Simulation summary

We ran transition-state theory on r2SCAN+rVV10 on the reaction Si-H* + Hf(NEt2)4 → Si-Hf(NEt2)3* + HNEt2 (ligand exchange on a hydrogen-ended surface) on Si(100) (2×1) surface with two H per dimer, one on each dimer atom (surface supercell of 1.18 nm²) (remark: not checked against measurements; a lower path may exist; crowded by its periodic images) and found that its log10 of the rate constant of crossing the barrier in s⁻¹ (from the adsorbed state, 100 °C) is 4.0, its log10 of the rate constant of crossing the barrier in s⁻¹ (from the adsorbed state, 200 °C) is 5.9, its log10 of the rate constant of crossing the barrier in s⁻¹ (from the adsorbed state, 300 °C) is 7.1 and its log10 of the rate constant of crossing the barrier in s⁻¹ (from the adsorbed state, 400 °C) is 8.0.

We ran transition-state theory on HSE06-D3(BJ)//r2SCAN+rVV10 with a ωB97M-V cluster correction on the reaction O-MoCl4* + HCOOH → O-MoCl3(O2CH)* + HCl (co-reactant's ligand exchange; following O-H* + MoCl5 → O-MoCl4* + HCl; the grafted Mo is bonded to one O of the surface) on alpha-cristobalite SiO₂ (101) surface, single silanol coverage 4.9 /nm² (surface supercell of 1.63 nm²) (remark: r2SCAN+rVV10 missed its lab check on barriers; a lower path may exist) and found that its log10 of the rate constant of crossing the barrier in s⁻¹ (from the adsorbed state, 300 °C) is 6.3 and its log10 of the rate constant of crossing the barrier in s⁻¹ (from the adsorbed state, 400 °C) is 7.4.